When Ba<sub>3</sub>O<sub>5</sub>Ti (I4/mcm, #140) (under biaxial strain of +1% in the (110) plane, other dimensions fixed) is calculated with PBE, the average nearest-neighbor distance is 2.254 angstrom, the minimum distance from O to its nearest neighbors is 1.830 angstrom and the longest O–X distance (X = first-shell neighbor) is 3.025 angstrom.
When CdSc2S4 (I-4) (on the lattice of CdAl2S4) is calculated with PBE, the average nearest-neighbor distance is 2.428 angstrom and the avg. NN distance at the Sc site (4 neighbors) is 2.415 angstrom.
We ran PBEsol on Ag<sub>3</sub>CuNi<sub>2</sub>Sn<sub>2</sub> (Pm, #6) (applied [100]–[010] shear of +6.75%) and found that its average nearest-neighbor distance is 2.672 angstrom, its minimum distance from Cu to its nearest neighbors is 2.642 angstrom and its longest Cu–X distance (X = first-shell neighbor) is 3.017 angstrom.
We ran r2SCAN on Rh3Ge2Se2 (R-3m) (on the lattice of Rh3Pb2Se2) and found that its average nearest-neighbor distance is 2.578 angstrom and its average Ge-site bond length (first coordination sphere) is 2.945 angstrom.
When 3C-silicon carbide (under biaxial strain of +1% in the (111) plane, other dimensions fixed) is calculated with PBEsol, the average nearest-neighbor distance is 1.892 angstrom, the minimum distance from C to its nearest neighbors is 1.892 angstrom and the longest C–X distance (X = first-shell neighbor) is 1.903 angstrom.
When ordered Sn<sub>0.5</sub>Ge<sub>0.5</sub>S (R-3m, #166) (in the SnGeSe<sub>2</sub> lattice) is calculated with PBE, the average nearest-neighbor distance is 2.896 angstrom and the avg. NN distance at the S site (6 neighbors) is 2.929 angstrom.
We ran PBE on Y2ScAlN4 (R-3m) (+1.5% biaxial strain in the (10-10) plane, other dimensions held) and found that its average nearest-neighbor distance is 2.286 angstrom, its minimum distance from Al to its nearest neighbors is 2.193 angstrom and its longest Al–X distance (X = first-shell neighbor) is 2.241 angstrom.
When NbO<sub>10</sub>TaV<sub>2</sub> (Pm, #6) (under biaxial strain of +1% in the (100) plane, other dimensions fixed) is calculated with PBE, the average nearest-neighbor distance is 1.789 angstrom, the minimum distance from V to its nearest neighbors is 1.641 angstrom and the longest V–X distance (X = first-shell neighbor) is 1.989 angstrom.
When AuZn (Pm-3m) (on the lattice of CuZn) is calculated with PBEsol, the average nearest-neighbor distance is 2.523 angstrom and the avg. NN distance at the Au site (8 neighbors) is 2.523 angstrom.
When ordered W<sub>0.5</sub>Mo<sub>0.5</sub>S<sub>2</sub> (Pm, #6) (under biaxial strain of +2.4% in the (001) plane, other dimensions fixed) is calculated with PBE+D3(BJ), the average nearest-neighbor distance is 2.419 angstrom, the minimum distance from W to its nearest neighbors is 2.393 angstrom and the longest W–X distance (X = first-shell neighbor) is 2.822 angstrom.
We ran r2SCAN on a 2D sheet of zirconium pentatelluride (biaxially strained in plane by +0.8%) and found that its average nearest-neighbor distance is 2.892 angstrom, its distance between the outermost atomic planes is 5.417 angstrom, its minimum distance from Zr to its nearest neighbors is 2.982 angstrom and its longest Zr–X distance (X = first-shell neighbor) is 3.013 angstrom.
We ran PBE on zinc-blende aluminum phosphide (under biaxial strain of +1.6% in the (110) plane, other dimensions fixed) and found that its average nearest-neighbor distance is 2.403 angstrom, its minimum distance from Al to its nearest neighbors is 2.403 angstrom and its longest Al–X distance (X = first-shell neighbor) is 2.416 angstrom.
When HMoTi (Cm, #8) (-3% strain along [001], no Poisson relaxation) is calculated with PBEsol, the average nearest-neighbor distance is 1.824 angstrom, the minimum distance from Ti to its nearest neighbors is 1.849 angstrom and the longest Ti–X distance (X = first-shell neighbor) is 1.849 angstrom.
When a 2D sheet of indium monosulfide (uniaxially strained in-plane by +0.8%, normal to a shortest lattice vector) is calculated with PBE, the average nearest-neighbor distance is 2.548 angstrom, the distance between the outermost atomic planes is 5.168 angstrom, the minimum distance from S to its nearest neighbors is 2.548 angstrom, the longest S–X distance (X = first-shell neighbor) is 2.552 angstrom and the transverse in-plane strain ε<sub>trans</sub> is -0.222 %.
When V2O5 (I4/mmm) (on the lattice of Ta2O5) is calculated with LDA, the average nearest-neighbor distance is 1.899 angstrom and the avg. NN distance at the V site (5 neighbors) is 1.908 angstrom.
When TaNbO5 (Pmn21) (+2.4% biaxial strain in the (001) plane, other dimensions held) is calculated with PBE, the average nearest-neighbor distance is 1.889 angstrom, the minimum distance from Ta to its nearest neighbors is 1.833 angstrom and the longest Ta–X distance (X = first-shell neighbor) is 2.213 angstrom.